Task: estimate the HSE result for Cs2K2Mg4Sb3As (I4mm).
Answer: bulk modulus 18 GPa

Q: What does r2SCAN+rVV10 give for SnMoSe4 (Cm)?
A: The volume is 23.3 Å³ per atom.

Q: What does HSE03 give for a (110) film of Pd2AuZn (about 9 Å thick, with Ag for the outermost Au)?
A: The density of states within about 0.2 eV of the Fermi level is 0.209 states/eV per atom.

Q: What does optB86b-vdW give for Tl substituting for Hg in Mg2HgSe3 (magnesium mercury selenide) (Cc) (1 out of 6) (remark: doubtful)?
A: The net spin moment of the cell is 0.498 μB and the largest spin moment on one atom is 0.093 μB.

Task: estimate the optPBE-vdW result for YScTe3 (P21/m) (remark: doubtful: it includes the strain energy of another functional's geometry).
Answer: formation energy -1.34 eV per atom

Q: What does HISS give for intermetallic Sc4NbCo5 (P4/mmm)?
A: The density of states within about 0.2 eV of the Fermi level is 0.308 states/eV per atom, the spin polarisation near the Fermi level is 31.58 % and the largest spin moment on one atom is 1.717 μB.

Q: What does GGA-PBEsol give for Y5PtS4 (yttrium platinum sulfide) (I4/mmm)?
A: The density of states within about 0.2 eV of the Fermi level is 0.523 states/eV per atom, the shear modulus (Hill average) is 45.88 GPa, the Young's modulus (Hill average) is 118.8 GPa, the elastic constant C11 is 154.3 GPa, the elastic constant C12 is 102.6 GPa and the elastic constant C13 is 41.33 GPa.

Task: estimate the HSE result for Ca6HfSe8 (calcium hafnium selenide) (Fm-3m).
Answer: calculated band gap 2.82 eV

Task: estimate the SOGGA result for HfZrNi2Ge2 (hafnium zirconium nickel germanide) (Pmn21) (remark: doubtful: it includes the strain energy of another functional's geometry).
Answer: formation energy -0.87 eV per atom

Q: What does MACE-MPA-0 (machine-learned potential) give for the (100) surface of intermetallic Ag2Cu7 (C2/m) (5.2 Å thick film)?
A: The surface energy is 1.14 J/m².

Q: What does SevenNet-0 (machine-learned potential) give for the (010) surface of V4NiGa (Cmmm) (18.6 Å film)?
A: The surface energy is 3.23 J/m².

Q: What does HSE give for the (100) surface of intermetallic Y2InSn2 (P4/mbm) (15.4 Å thick film)?
A: The work function is 3.39 eV.

Q: What does PET-OMat-S (machine-learned potential) give for a neutral La-site vacancy (next to 10 Pt and 8 Zn) in intermetallic La2Pt5Zn5 (Pmmm) (24-atom simulation cell, with respect to the elemental phases)?
A: The formation energy is 4.39 eV.

Q: What does MGGAC give for a neutral Au-site vacancy (site 1 of 4) in Au7Sb3 (gold antimonide) (P-1) (30 atoms/cell)?
A: The density of states within about 0.4 eV of the Fermi level is 0.364 states/eV per atom.

Task: estimate the PET-MAD-S 1.6 (machine-learned potential) result for a neutral Zn vacancy (site 2 of 4) in Zn7S6Se (Imm2) (28-atom cell, from the pure elements).
Answer: formation energy 4.75 eV

Q: What does r²SCAN give for intermetallic Y2FeCo3 (P63/mmc)?
A: The density of states within about 0.4 eV of the Fermi level is 0.839 states/eV per atom, the spin polarisation near the Fermi level is -50.60 % and the largest spin moment on one atom is 2.646 μB.

Q: What does PBEsol+D3(BJ) give for the (100) surface of NaPSe3 (P-1) (11.8 Å film) (remark: doubtful: it includes the strain energy of another functional's geometry)?
A: The surface energy is 0.33 J/m².

Q: What does r²SCAN give for the (100) surface of intermetallic CaLa2Ni2 (Cmmm) (8.3 Å thick film) (remark: doubtful: the cells may differ in a second way, such as a distortion that only some of them made, so their differences needn't come from the stated change)?
A: The work function is 2.30 eV.

Task: estimate the HSE result for the (010) surface of intermetallic Zr3Pt3ZnAl2 (Amm2) (18.3 Å thick film).
Answer: density of states within about 0.2 eV of the Fermi level 0.442 states/eV per atom

Task: estimate the r2SCAN+rVV10 result for MgNiSi (magnesium nickel silicide) (P4/nmm).
Answer: volume 14.8 Å³ per atom

Task: estimate the GGA-PBEsol result for the (100) surface of intermetallic TiMn2Ga5 (I4/mmm) (5.7 Å thick film).
Answer: net magnetic moment 0.69 μB per atom

Q: What does HSE give for SrLaPt2P2 (P63/mmc)?
A: The density of states within about 0.4 eV of the Fermi level is 0.231 states/eV per atom.

Q: What does MACE-MPA-0 (machine-learned potential) give for CaNbO3 (calcium niobium oxide) (R3c)?
A: The formation energy is -2.90 eV per atom.

Q: What does HSE give for intermetallic Pt3RhAl4 (Im-3m) (remark: doubtful: it includes the strain energy of another functional's geometry)?
A: The energy of mixing from RhAl and PtAl in the Pm-3m structure is 25.99 meV/atom.

Task: estimate the HSE result for Rb2NaLiTe2 (rubidium sodium lithium telluride) (P-4m2).
Answer: calculated band gap 2.91 eV

Task: estimate the HSEsol result for CrNi5Zn4 (P4/mmm).
Answer: calculated band gap 0.00 eV

Task: estimate the r²SCAN result for the (100) surface of intermetallic BaSr8Ca4 (I4/m) (14.8 Å thick film).
Answer: density of states within about 0.2 eV of the Fermi level 1.320 states/eV per atom

Task: estimate the r2SCAN+D4 result for a neutral S-site vacancy (site 1 of 5) in Cd4Zn3S5Te2 (R3m) (42-atom simulation cell, with respect to the elemental phases).
Answer: formation energy 2.91 eV

Task: estimate the PET-OMat-S (machine-learned potential) result for In4AlAs3Sb2 (R3m).
Answer: lowest optical phonon at the zone centre (negative if imaginary) 26.30 cm⁻¹

Task: estimate the DFT-LDA result for a 2D sheet of AlSiTe (R-3m) (1 monolayer).
Answer: electron affinity 3.52 eV

Q: What does r²SCAN give for the (001) surface of Fe3N2 (iron nitride) (Pnma) (16.5 Å thick film)?
A: The work function is 4.55 eV.

Task: estimate the BLYP result for intermetallic La5In3 (I4/mcm).
Answer: density of states within about 0.4 eV of the Fermi level 1.272 states/eV per atom